DFT results

Crystal; Case; Method; Remark; Stable charge across the gap of In0.5Ga0.5As [e]
near-interfacial As-centered dangling bond in Al2O3-on-In0.5Ga0.5As(110) (back-bond atoms: 2 Ga, 1 In); 1.0-Å depth in In0.5Ga0.5As relative to interface 2, where the lower (110) face of In0.5Ga0.5As meets Al2O3; HSE; "one site in one model; shallow levels aren't counted"; -1